DFT results

crystal	symmetry	system	theory	result
PbCuO3	Cc	-	r²SCAN	magnetic moment 0.0 Bohr magnetons per atom
cubic double perovskite Ba₂ZnUO₆	-	-	r²SCAN	B_0 122 GPa
Y₂ZnSe₄	Fd3̄m	-	HSE06+D3	magnetic moment 0.0 Bohr magnetons per atom
Th3Ir2AuAl3	P-62m	no spin	r²SCAN	mass density 11.78 g cm⁻³; cohesive energy E_c 6.05 eV atom⁻¹; Fermi-level density of states 0.31 per eV per atom
CuSi₂P₃	Imm2	-	r²SCAN	B_0 105 GPa
FeTiTe2	P-3m1	-	r²SCAN	average volume per atom 22 Å^3/atom
NaMn₂O₄	C2/c	-	r²SCAN	mass density 4.25 g cm⁻³; cohesive energy E_c 4.72 eV atom⁻¹
WMo2N2	I4/mmm	-	GGA-PBE	modulus of rigidity 138 GPa; elastic modulus 363 GPa